compound, case, method, remark, segregation energy from the fifth atomic layer to the top atomic layer (a covered site) (negative if favourable) [eV], segregation energy from the fifth atomic layer to the top atomic layer (a threefold site) (negative if favourable) [eV], segregation energy from the fifth atomic layer to the third atomic layer (negative if favourable) [eV]
H-covered AlN(0001), "neutral B atom on Al's site, H on three top atoms in four, 1.00 nm² cell", ωB97M-V//r2SCAN+rVV10, r2SCAN+rVV10 missed its lab check, -0.96, -1.28, -0.20